r2SCAN run on Zn₅S₃SeTe (space group Cm, #8), neutral Te-on-S antisite defect (site 2 of 3), 30-atom host supercell, chemical potentials taken from the elemental phases (remark: doubtful: it includes the strain energy of another functional's geometry) finished: formation energy = 0.77 eV
r2SCAN+D3(BJ) run on β-GaSe, ultrathin sheet, thickness 1 layer finished: CBM effective mass = 0.17 m₀
r2SCAN+D3(BJ) run on Sb₂SeS₂ (space group Pnma, #62) (remark: doubtful: it includes the strain energy of another functional's geometry) finished: enthalpy of mixing ΔH_mix from the Pnma end members Sb₂Se₃ and Sb₂S₃ = 2.133 meV atom⁻¹
PET-OMAD-S (machine-learned potential) run on Hf₂S (space group P6₃/mmc, #194), neutral Hf vacancy, Hf-rich limit, 24-atom supercell finished: formation energy = 2.74 eV
r2SCAN run on Na2Au2PbGe (space group Cm) finished: N(E) within ~0.4 eV of EF = 0.273 states/eV per atom
PBE+D3(BJ) run on MoWS₄ (space group C2/m, #12), ultrathin sheet, thickness 1 layer finished: conduction band minimum below the vacuum level = 3.98 eV
PET-OMat-S (machine-learned potential) run on GaLiS₂ (space group Pna2₁, #33), (010) facet, 7.9 Å thick film finished: E_surf = 0.43 J/m^2
r2SCAN run on Al5P2As2Sb (space group Imm2), neutral Sb interstitial, 30-atom cell (remark: doubtful: the moment doesn't fit the electron count, so bands are partly filled on this k-mesh) finished: theoretical HOMO-LUMO energy gap ΔEHL = 0.000 eV